When YLuRu6C4 in P6/mmm (+0.75% biaxial strain in the (0001) plane) is calculated with DFT (r2SCAN), the density of states N(E) averaged over approximately EF ± 0.4 eV is 0.394 states/eV per atom, the strain-induced change in total energy is 2.220 meV atom⁻¹ and the mean in-plane normal stress in the tension-positive convention is 3.882 GPa.